Computed values

| Formula | Symmetry | Theory | Result |
|---|---|---|---|
| Ti5Pb3 | Cmmm | PBEsol | density 9.427 g/cm³; mean NN distance 2.827 angstrom; lattice parameter along the a axis 6.841 angstrom; b-axis lattice constant 9.410 angstrom; lattice constant c 4.712 angstrom; average nearest-neighbor distance at the 12-coordinate Pb site 3.056 angstrom |
| lead beryllium zinc selenide (PbBeZn2Se4) | No. 156 | r2SCAN | cell volume per atom 24.4 Å3/atom |